Within DFT (r2SCAN), the barium copper hafnium selenide Ba₂Cu₂HfSe₅ (C2/m) is found to have a density of 6.45 g/cm³, an energy above competing phases of -3 meV/atom and a cohesive energy of 4.59 eV/atom. Within DFT (r2SCAN), the (20-25) surface of La2Pt3Ge (R-3m) is found to have a surface energy of 0.93 J/m². the mercury indium gallium sulfide HgInGaS₄ (I4̄) was studied in DFT (r2SCAN), where its volume equals 24.9 Å³ per atom. The (011̄2) facet of niobium nitride Nb₃N₂ (R3̄c) was studied in DFT (r2SCAN), where its surface energy equals 2.38 J/m². The (112) facet of TiTa₄W₃ intermetallic (Pmmm) was studied in DFT (r2SCAN), where its work function equals 4.80 eV. Within r2SCAN+rVV10, manganese thiogallate (MnGa₂S₄) (I4̄) is found to have an elongation of the equilibrium shape of 1.1, a flatness of the equilibrium shape of 1, a share of the equilibrium shape on its main form of face of 37 %, a mean surface energy of the equilibrium shape of 0.78 J/m², a formation energy of a 5 nm particle of -0.786 eV per atom and a sphericity of the equilibrium shape of 0.96. Within G0W0 from r2SCAN, Bi₂(SeO₃)₂(SeO₄) (C2/c) is found to have a theoretical band gap by G0W0 of 5.72 eV. the (101̄10) Ti₅CO₂N₂ surface (R3̄m) was studied in DFT (r2SCAN) (remark: on (1 0 −1 10), next to C and Ti), where its barrier to splitting adsorbed H2 in r2SCAN equals 0.43 eV, its barrier to splitting gaseous H2 in r2SCAN equals 0.23 eV, its energy of H2's fragments side by side in r2SCAN equals 0.04 eV and its transition-state energy for splitting H2 in r2SCAN equals 0.23 eV. AgCu2AsS4 (I-42m) was studied in DFT (r2SCAN), where its bulk modulus equals 74 GPa. The (0001) facet of IrPt intermetallic (R3̄m) (slab: large) was studied in the study of adsorption in BEEF-vdW (on RPBE's structures), where its spread of the adsorption energy of H over BEEF-vdW's ensemble equals 0.09 eV, its spread of the adsorption energy of O over BEEF-vdW's ensemble equals 0.18 eV and its spread of the adsorption energy of H less that of O over BEEF-vdW's ensemble equals 0.13 eV. Within r2SCAN+rVV10, the (111) CsEuAsTe₃ surface (P2₁/c) is found to have a surface energy of 0.31 J/m². Within DFT (r2SCAN), Nd3Ir (Pnma) is found to have a volume of 29.8 Å³ per atom.